{"compound": "tetragonal LaBa4O5", "space_group": "I4, #79", "method": "DFT (r2SCAN)", "density of states N(E) averaged over approximately EF ± 0.4 eV [states/eV per atom]": 0.209}
{"compound": "orthorhombic CrLaS3", "space_group": "Pnma, #62", "method": "HISS", "highest spin moment of any atom [μ_B]": 3.002}
{"compound": "hexagonal GaCuPdY3Mg3", "space_group": "P-6, #174", "method": "DFT (r2SCAN)", "density of states N(E) averaged over approximately EF ± 0.4 eV [states/eV per atom]": 0.676}
{"compound": "L12 Pd3Sn", "space_group": "Pm-3m", "system": "Fe substituting for Pd, 1 in 24", "method": "DFT (r2SCAN)", "remark": "doubtful: the moment doesn't fit the electron count, so bands are partly filled on this k-mesh", "total spin magnetic moment of the cell [μ_B]": 3.083, "highest spin moment of any atom [μ_B]": 3.268}
{"compound": "tetragonal In4Ti2Ca", "space_group": "I4/mmm, #139", "method": "hybrid DFT (HSE06)", "E_f [eV/atom]": -0.28}
{"compound": "tetragonal MgBaAsF", "space_group": "P4/nmm, #129", "system": "As-site Si (SiAs), sublattice concentration 1/8", "method": "hybrid DFT (HSE06)", "remark": "doubtful", "total spin magnetic moment of the cell [μ_B]": 1, "highest spin moment of any atom [μ_B]": 0.185}
{"compound": "Hf3ZrC2N2", "space_group": "R3m", "system": "(11-20) surface, 4.8 Å film", "method": "DFT (PBEsol)", "WF [eV]": 3.50}
{"compound": "monoclinic Ge2ZrF8", "space_group": "C2/m, #12", "system": "freestanding sheet, 3L", "method": "vdW-DF2", "CBM depth below vacuum [eV]": 3.15}